DFT results

PBE0@PBE run on GaS, sheet, on the lattice of GaSe finished: VBM depth below vacuum = 6.90 eV
LDA run on S2 Se4 Sn3 (C2/m, #12), C2/m order with 56% unlike pairs (remark: doubtful: it includes the strain energy of another functional's geometry) finished: heat of formation = -0.39 eV atom⁻¹
PBE run on Al2 Ga2 N3 P1 (Amm2, #38), Ama2 order finished: relative energy vs. Fmm2 ordering = 76.79 meV per atom
PBEsol run on Cu1 Pt1 Ti2 (P4mm, #99) finished: atomic volume = 14.6 A^3/atom
PBEsol run on pre-perovskite PbTiO3 (I4/m, #87), -1% biaxial strain in the (110) plane finished: hole eff. mass (directional harmonic avg.) = 1.188 m₀, strain energy per atom = 1.970 meV per atom, average in-plane stress (tensile positive) = -1.941 GPa
PBE run on O6 Sr2 Ti1 Zr1 (Fm-3m, #225) (remark: doubtful: it includes the strain energy of another functional's geometry) finished: heat of formation = -3.18 eV atom⁻¹
MACE-MPA-0 (machine-learned potential) run on Al2 Mg1 (Fd-3m, #227), +0.75% biaxial strain in the (001) plane (remark: without LO-TO splitting) finished: ω_max(Γ) = 297 cm^-1
LDA run on Co6 Ge6 Nb1 (P6/mmm, #191) finished: density of states N(E) averaged over approximately EF ± 0.4 eV = 0.770 states/eV per atom